ZnMgPtSb (F-43m, No. 216) was studied in N12, where its lowest optical phonon at the zone centre (negative if imaginary) equals 62.53 cm⁻¹.
Within DFT-r2SCAN, AgInTe2 (I-42m) is found to have a lowest optical phonon at the zone centre (negative if imaginary) of 33.31 cm⁻¹, a mean electronic relative permittivity of 7.683 and a long-wavelength refractive index (mean over directions) of 2.772. In experiments on AgInTe2 (I-42d), the electronic permittivity is 6.48 (300 K, E perpendicular to [111]). In experiments on AgInTe2 (chalcopyrite, I-42d), the refractive index is 3.4.